First-principles data

Task: estimate the HSE06+D3(BJ) result for In4Bi3SbS4 (space group P1) (remark: doubtful: it relaxed to a cell whose proportions differ from the given one's by over 8%).
Answer: hole effective mass (harmonic mean over directions) 0.340 m0, Γ-point frequency of the computational cell's topmost phonon branch 292.7 cm⁻¹ and alloy formation enthalpy from the C2/m parent compounds InSbS and InBiS 0.275 meV per atom